DFT results

Within DFT (PBEsol), a neutral vacancy on the Nb sublattice (site 3 of 6) in TaNb14Ir [Cmmm, orthorhombic] (32-atom cell) is found to have a density of states N(E) averaged over approximately EF ± 0.4 eV of 1.173 states/eV per atom.
Within HSE12s, the (001) surface of SiSn [Fmmm] (11.0 Å film, hydrogen-capped) (remark: doubtful: this k-mesh is coarse for a metal) is found to have a valence band maximum below the vacuum level of 4.4 eV.
CuZnO2 [P3m1, trigonal] was studied in DFT (PBEsol), where its formation enthalpy equals -0.9 eV per atom.
A neutral vacancy on the Ga sublattice (site 2 of 2) in CrGa2AlO6 [R3, rhombohedral] (40-atom cell) was studied in DD-PBE0, where its computed largest Eg near the Fermi energy equals 1.864 eV, its computed energy separation between the highest filled and lowest empty states equals 1.116 eV, its net μ_spin per cell equals 9 μB and its largest local magnetic moment (spin contribution) equals 2.460 μB.